DFT results

HSE06 gives a (110) slab of ruthenium monoboride (RuB) in I4$_{1}$md (7.0 Å thick) a workfunction of 4.27 eV.
HSE06 gives a (001) slab of Hf$_{2}$IrPd in C2/m (19.9 Å thick) (remark: doubtful: it includes the strain energy of another functional's geometry) a surface energy per unit area of 1.89 J m-2.
GW (G₀W₀@r2SCAN) predicts that double perovskite GeLa$_{2}$MgO$_{6}$ has a calculated widest gap in the density of states around E$_{F}$ of 6.976 eV and a calculated E$_{LUMO}$ − E$_{HOMO}$ of 6.976 eV.
r2SCAN gives BeMgSe$_{2}$ in Cm a calculated band gap E$_{g}$ of 3.33 eV.
HSE06 predicts that Cl$_{6}$MnTlV in P312 has a maximum local spin moment of 4.567 μ_B.
r2SCAN gives Zr$_{\mathrm{Au}}$ in B11 AuTi in P4/nmm (x_Zr = 6.25%) a lattice parameter along the a axis of 3.345 Å, a lattice constant c of 6.074 Å, an average bond length at the dopant site (14 nearest neighbors) of 3.028 Å and a per-atom volume change ΔV/V$_{0}$ of 0.955 %.
PBEsol gives BaIrRhP2 in I-4m2 a density of states within about 0.4 eV of the Fermi energy of 0.521 states/eV per atom.
r2SCAN predicts that Va$_{\mathrm{Nb}}^{0}$ in Mo$_{2}$NbV in Fm$\bar{3}$m (32-atom supercell, elemental reference states) has a ΔE$_{f}$ of 3.71 eV.
HISS predicts that a (010) slab of IrPTe in Pca2$_{1}$ (18.2 Å thick) has an electron affinity of 4.02 eV.
PET-OMAD-S (machine-learned potential) predicts that LaScIn in P4/nmm has a lowest optical phonon frequency at Γ (imaginary shown as negative) of 52.51 1/cm.
HSE06+D3(BJ) gives a sheet of Nb2AgF12 in P-1 (1 layer) a workfunction of 9.02 eV.
PBEsol gives Mo4Ru6CoNi in Cm a calculated band gap E$_{g}$ of 0.00 eV.